formula & space group & case & method & energy relative to the unstrained structure [meV/atom] & average in-plane normal stress (+ tensile, − compressive) [GPa] \\
\hline
cesium lead tribromide (CsPbBr₃) & No. 140 & (110) in-plane biaxial strain of +1.6% & MACE-MPA-0 (machine-learned potential) & 2.762 & 0.641 \\